baddeleyite (ZrO2), F substitutional on O next to H at an interstitial site (F_{O}–H_{i}), charge state 0, 3-fold coordinated O site, C1 symmetry by RPBE at r2SCAN's lattice → average H–Zr bond length (2 bonds of the defect H, 72-site supercell, single k-point) 2.043 angstrom, length of the F–H bond at the defect center in a supercell of 72 lattice sites with single-k-point sampling 2.157 angstrom